## Al2N3Y [Cmc2_1], (110) slab, 10.0 Å thick film
HSE06@PBE results
valence band maximum below the vacuum level: 4.57 eV

## Bi3Sb3Se4Te5, neutral antisite Se on the Te sublattice (site 5 of 5) in a sheet, 30 atoms per supercell
LAK results
remark: doubtful
valence band maximum below the vacuum level: 5.21 eV

## AlGaNP [P3m1], (11-20) slab, 8.6 Å thick film
MS2 results
valence band maximum below the vacuum level: 5.13 eV

## scheelite-type MoO4Pb, (001) slab, 12.3 Å thick film
DFT-PBE results
valence band maximum below the vacuum level: 7.22 eV